DFT results

[LDA] beta-Ga2Se3 (Cc), Mo substituting for Ga (site 1 of 2), 1 in 12: net spin moment of the cell = 1 μB, largest spin moment on one atom = 0.710 μB
[SevenNet-0 (machine-learned potential)] Ga5IrHf (P4/mmm), neutral Ga antisite on the Ir site (Ga(Ir)), 28-atom supercell, elemental reference states (remark: doubtful: it relaxed to a cell whose proportions differ from the given one's by over 8%): defect formation energy = 2.38 eV
[HSE] CuAlS2 (P-4m2), O substituting for S, 1 in 32: lattice constant a = 3.697 Å, lattice constant c = 5.428 Å, mean distance from the doped site to its 4 nearest neighbours = 2.428 Å, change in volume per atom = -0.354 %
[HSE] zinc-blende CdSe (F-43m): calculated band gap = 1.47 eV; vs experiment: band gap = 1.7 eV (sphalerite, 300 K, direct)